Simulation summary

* CoCp(CO)2 adsorbed on bare Co(0001), coverage 1.19 per nm², intact: rev-vdW-DF2 (remark: the same calculation in r2SCAN+rVV10 missed its lab check) adsorption energy, defined as E(adsorbate/surface) − E(surface) − E(free adsorbate) -2.56 eV
* Hf(NEtMe)4 adsorbed on α-quartz SiO2(0001) with 9.7 geminal silanols per nm², coverage 0.70 per nm², intact: ωB97M-V//r2SCAN+rVV10 (remark: the same calculation in r2SCAN+rVV10 missed its lab check; at best metastable, as a reacted form is lower in r2SCAN+rVV10) adsorption energy, defined as E(adsorbate/surface) − E(surface) − E(free adsorbate) -0.91 eV
* MoCl4 adsorbed on the Mo(110) surface precovered with 5.3 × 10^14 Cl atoms/cm², 1.12 nm² cell: optB88-vdW//rev-vdW-DF2 (remark: the same calculation in rev-vdW-DF2 missed its lab check on clean surfaces; the layer rearranges into a higher form than its reference, and a lower one may exist; it may split as it lands) energy of adsorption (negative = exothermic) -4.16 eV
* AlF adsorbed on an aluminum-terminated γ-TiAl(110) slab: optB88-vdW//rev-vdW-DF2 (remark: the same calculation in rev-vdW-DF2 missed its lab check) energy of adsorption (negative = exothermic) -2.02 eV, formation energy relative to Al(s), HF(g) and H2(g) -2.18 eV
* SiCl2 adsorbed on the Ru (0001) facet: RPBE//rev-vdW-DF2 (remark: the same calculation in rev-vdW-DF2 missed its lab check) energy of adsorption (negative = exothermic) -2.49 eV, formation energy referenced to gas-phase HCl, SiH4 and H2 -2.58 eV
* H adatom on clean GaAs(110), coverage 0.74 per nm²: r2SCAN+rVV10 (remark: this method missed its lab check) adsorption energy, defined as E(adsorbate/surface) − E(surface) − E(free adsorbate) -1.66 eV, energy of adsorption from half an isolated H2 molecule 0.68 eV
* H2 on the Al/Rh-terminated (110) surface of RhAl: RPBE//rev-vdW-DF2 (remark: the same calculation in rev-vdW-DF2 missed its lab check) energy of adsorption (negative = exothermic) -0.30 eV
* trifluoroacetylacetone (enol) adsorbed on bare anatase TiO2(101), coverage 0.86 per nm², intact: ωB97M-V//r2SCAN+rVV10 (remark: not checked against measurements) adsorption energy, defined as E(adsorbate/surface) − E(surface) − E(free adsorbate) -1.31 eV